compound  space group  system  functional  remark  E_f [eV]
Hf4Ni4PbSi3  P-43m  neutral Ni-on-Hf antisite (site 2 of 2), 24-atom cell, from the pure elements  DFT-LDA  doubtful: it includes the strain energy of another functional's geometry  4.24
MgZn2Te3  Imm2, No. 44  neutral Mg vacancy (VMg), 30-atom supercell, elemental reference states  r2SCAN meta-GGA  doubtful  3.80
periclase (MgO)  -  neutral Mg vacancy (VMg), in the oxygen-rich limit, using a cell of 32 atoms  PBE+D3(BJ)  doubtful: it includes the strain energy of another functional's geometry  3.44
Ag2InGaS4  I-4, No. 82  neutral In vacancy (VIn), 32-atom supercell, elemental reference states  DFT (PBEsol)  doubtful: it includes the strain energy of another functional's geometry  4.31
K2TaNbO6  Amm2, No. 38  neutral O vacancy (VO) (site 4 of 5), 30-atom supercell, elemental reference states  MACE-MPA-0+D3(BJ) (machine-learned potential)  -  5.06
SnSiS2Se2  Pm, No. 6  neutral S vacancy (VS) (next to 2 Si and 1 Sn), 24-atom supercell, elemental reference states  PBE+D3  -  1.27
Li3AsO4  Pmn21, No. 31  neutral O vacancy (VO) (site 1 of 3), 32-atom supercell, elemental reference states  r2SCAN+D4  doubtful: it includes the strain energy of another functional's geometry  3.60
α-cristobalite-like CO2  P41212  neutral C vacancy, 24-atom cell, O-rich  r2SCAN meta-GGA  -  5.19
Ti2PdZn  P4/mmm, No. 123  neutral Pd antisite on the Zn site (PdZn), in-plane strain: +2% biaxial, plane: (001), cell size: 32 atoms, μi = μi(pure element)  DFT (PBEsol)  -  -0.48
Bi2Te3  R-3m  neutral Bi interstitial, under -2.25% of biaxial strain in the (0001) plane, 35-atom cell, Bi-rich  PBEsol+D3(BJ)  doubtful: it includes the strain energy of another functional's geometry  2.30
Ga4Al4P5As3  Cm, No. 8  neutral As antisite on the P site (AsP) (site 1 of 5), 32-atom supercell, elemental reference states  TPSS  doubtful: it includes the strain energy of another functional's geometry  0.25
Na2Cu2TeO6  C2/m  neutral Cu vacancy, 33-atom cell, from the pure elements  r2SCAN meta-GGA  doubtful: it includes the strain energy of another functional's geometry  2.55
C15 CaRh2  -  neutral Rh vacancy (VRh), in the calcium-rich limit, using a cell of 24 atoms  DFT (PBEsol)  doubtful: it includes the strain energy of another functional's geometry  0.95
Ga5Al3N8  P3m1, No. 156  neutral Ga vacancy (VGa) (site 5 of 5), 48-atom supercell, elemental reference states  PET-OMat-S (machine-learned potential)  -  6.98
InAlN2  I-42d, No. 122  neutral Al antisite on the In site (AlIn), 32-atom supercell, elemental reference states  LAK  doubtful: it includes the strain energy of another functional's geometry  -2.44
Ga2Al2BP5  Cm, No. 8  neutral P antisite on the Ga site (PGa) (site 2 of 2), 30-atom supercell, elemental reference states  MACE-MPA-0+D3(BJ) (machine-learned potential)  -  1.36
Ta2O5  Cmmm, No. 65  neutral H interstitial (H_i), in the oxygen-rich limit, using a cell of 28 atoms  DFT (PBEsol)  doubtful: it includes the strain energy of another functional's geometry  0.19
Mg4S2SeTe  P3m1, No. 156  neutral Mg vacancy (VMg) (next to 3 S and 1 Se), 32-atom supercell, elemental reference states  SevenNet-l3i5 (machine-learned potential)  -  4.43
fcc Co  -  neutral N interstitial (N_i), 27-atom supercell, elemental reference states  r2SCAN meta-GGA  -  1.16
Rb2O6IBr  R3m, No. 160  neutral O self-interstitial (O_i), 30-atom supercell, elemental reference states  r2SCAN+rVV10  doubtful: it includes the strain energy of another functional's geometry  1.60
HfPtSi  Pnma, No. 62  neutral Hf vacancy (VHf), 24-atom supercell, elemental reference states  DFT (PBE)  -  3.40
NiAl2  I4/mmm, No. 139  neutral Ni vacancy (VNi), in the nickel-rich limit, using a cell of 27 atoms  DFT (PBE)  doubtful: it includes the strain energy of another functional's geometry  1.76
tetragonal PbTiO3  -  neutral O vacancy (VO) (next to 2 Ti), in-plane strain: +2% biaxial, plane: (001), cell size: 40 atoms, μi = μi(pure element)  r2SCAN meta-GGA  -  5.18
Li2TaNbO6  R3, No. 146  neutral Li vacancy (VLi) (site 1 of 2), 40-atom supercell, elemental reference states  r2SCAN meta-GGA  doubtful: it includes the strain energy of another functional's geometry  5.97
NbWS4  P-6m2, No. 187  neutral Nb vacancy (VNb), 24-atom supercell, elemental reference states  MS2  doubtful: it includes the strain energy of another functional's geometry  5.71
LuRu3C  Cmmm, No. 65  neutral C self-interstitial (C_i), +2.4% biaxial strain in the (110) plane of the ordered structure, 30-atom supercell, referenced to the pure elements  optB88-vdW  doubtful: it includes the strain energy of another functional's geometry  0.63
Sn3SiO8  C2/m, No. 12  neutral Sn vacancy (VSn) (site 1 of 2), 36-atom supercell, elemental reference states  DFT (PBEsol)  doubtful: it includes the strain energy of another functional's geometry  10.06
HfZr2TiSi4  Pm, No. 6  neutral Hf vacancy (VHf), 32-atom supercell, elemental reference states  r2SCAN meta-GGA  -  3.75
4H-Ge  -  neutral vacancy (VGe) (site 1 of 2), 32-atom supercell, elemental reference states  DFT (PBE)  -  2.14
Li2MgPb  Fm-3m, No. 225  neutral Pb vacancy (VPb), 32-atom supercell, elemental reference states  PBEsol+D3(BJ)  doubtful: it includes the strain energy of another functional's geometry  2.27
Mg3La3TlGa2  P3  neutral Ga vacancy (next to 3 La and 6 Mg), 27-atom cell, from the pure elements  DFT-LDA  doubtful: it includes the strain energy of another functional's geometry  2.11
alpha-BeCl2  -  neutral Be vacancy (VBe), in the beryllium-rich limit, using a cell of 30 atoms  PBEsol+D3(BJ)  doubtful: it includes the strain energy of another functional's geometry  6.21